DFT results

crystal	case	functional	remark	electronic energy change of the reaction, ΔE [eV]	reaction free energy at 200 °C with each gas at 1 bar [eV]	reaction free energy at 300 °C with each gas at 1 bar [eV]	reaction free energy at 400 °C with each gas at 1 bar [eV]
reaction 2 MoOCl3(g) + 2/3 B2H6(g) → Mo(s) + MoO2Cl2(g) + 4/3 BCl3(g) + 2 H2(g)	-	r2SCAN+rVV10//rev-vdW-DF2	this method missed its lab check, putting depositions too far uphill	-1.15	-1.93	-2.05	-2.16
reaction 6 AlH3(N(CH3)3)(g) + Ru(CO)4(g) → RuAl6(s) + 6 N(CH3)3(g) + 4 CO(g) + 9 H2(g)	-	rev-vdW-DF2	this method missed its lab check, putting depositions too far uphill	-0.13	-7.64	-9.09	-10.54
the reaction Ru(acac)2(CO)2(g) + 3 N2H4(g) → Ru(s) + 6 HCN(g) + 6 CO(g) + 10 H2(g)	acac: acetylacetonate	optB88-vdW//rev-vdW-DF2	this method missed its lab check, putting depositions too far uphill	14.94	-0.24	-2.79	-5.35
reaction Ir(C2H4)2Cp(g) + 37/4 O2(g) → Ir(s) + C2H4(g) + 7 CO2(g) + 9/2 H2O(g)	-	r2SCAN+rVV10//rev-vdW-DF2	this method missed its lab check, putting depositions too far uphill	-39.01	-40.14	-40.42	-40.70
reaction Nb(CH3)3Cl2(g) + 3 SiH4(g) → NbSi2(s) + SiCl2(g) + 9/2 H2(g) + 3 CH4(g)	-	r2SCAN+rVV10//rev-vdW-DF2	this method missed its lab check, putting depositions too far uphill	-3.09	-5.28	-5.74	-6.20
reaction 2 Ni(iPr-dad)2(g) + 1/2 Si2Cl6(g) → Ni2Si(s) + 4 CH3CHCH2(g) + 4 CH3CN(g) + 4 C2H2(g) + 4 HCN(g) + 13/2 H2(g) + 3 HCl(g)	iPr-dad: 1,4-diisopropyl-1,4-diazabutadiene	r2SCAN+rVV10//rev-vdW-DF2	this method missed its lab check, putting depositions too far uphill	26.89	6.37	2.73	-0.91
reaction Rh(C2H4)2Cp(g) + 5/4 chd(g) → Rh(s) + 25/12 C6H6(g) + 2 C2H4(g) + 5/4 H2(g)	chd: 1,3-cyclohexadiene	optB88-vdW//rev-vdW-DF2	this method missed its lab check, putting depositions too far uphill	-0.78	-3.07	-3.47	-3.88
reaction NiCp(NO)(g) + 4 SiH3Cl(g) → NiSi2(s) + 1/3 CpH(g) + 2 SiCl2(g) + 2/3 C2H2(g) + HCN(g) + CO(g) + 19/3 H2(g)	-	r2SCAN+rVV10//rev-vdW-DF2	this method missed its lab check, putting depositions too far uphill	3.69	-0.79	-1.61	-2.44
reaction Ti(N(CH3)2)4(g) + 4 SiHCl3(g) → TiSi2(s) + 2 SiCl4(g) + 4 CH3NCH2(g) + 2 H2(g) + 4 HCl(g)	-	r2SCAN+rVV10//rev-vdW-DF2	this method missed its lab check, putting depositions too far uphill	8.75	3.62	2.71	1.79
reaction Co(acac)3(g) + 1/3 Si3H8(g) → CoSi(s) + 9/4 CH3CHCHC(CH3)O(g) + 15/4 CO(g) + 17/6 H2(g)	acac: acetylacetonate	RPBE//rev-vdW-DF2	this method missed its lab check, putting depositions too far uphill	3.29	-2.99	-4.13	-5.27
reaction NiCp2(g) + 1/3 Si3H8(g) → NiSi(s) + 2 CpH(g) + 1/3 H2(g)	-	RPBE//rev-vdW-DF2	this method missed its lab check, putting depositions too far uphill	-1.95	-2.42	-2.53	-2.64
reaction 10 Al3Ti(s) + Ti(N(CH3)2)3Cp(g) → 3 AlN(s) + 11 TiC(s) + 27 Al(s) + 23/2 H2(g)	-	rev-vdW-DF2	this method missed its lab check, putting depositions too far uphill	-9.71	-18.32	-19.54	-20.78
reaction 1/2 [CoCl2]2(g) + 2 AlI3(g) → Co(s) + 2 AlClI2(g) + I2(g)	-	rev-vdW-DF2	this method missed its lab check, putting depositions too far uphill	-0.87	-1.09	-1.12	-1.17
reaction Co(EtCp)2(g) + 2 SiH3CH3(g) → CoSi2(s) + 2 cyclo[C(CHCH3)CHCHCHCH](g) + C2H4(g) + 5 H2(g)	-	RPBE//rev-vdW-DF2	this method missed its lab check, putting depositions too far uphill	2.03	-1.51	-2.12	-2.74
reaction Ti(N(CH3)2)4(g) + 3 Al(CH3)3(g) + 5/2 H2(g) → Al3Ti(s) + 4 CH3NCH2(g) + 9 CH4(g)	-	RPBE//rev-vdW-DF2	this method missed its lab check, putting depositions too far uphill	-2.33	-5.57	-6.26	-6.93
reaction 3/4 [Al(N(CH3)2)3]2(g) + IrCl(CO)3(g) → IrAl(s) + 1/2 Al(N(CH3)2)Cl2(g) + 4 CH3NCH2(g) + 3 CO(g) + 2 H2(g)	-	RPBE//rev-vdW-DF2	this method missed its lab check, putting depositions too far uphill	4.44	-2.05	-3.21	-4.37
reaction WOCl4(g) → W(s) + 2 Cl2(g) + 1/2 O2(g)	-	optB88-vdW//rev-vdW-DF2	this method missed its lab check, putting depositions too far uphill	7.44	6.45	6.26	6.07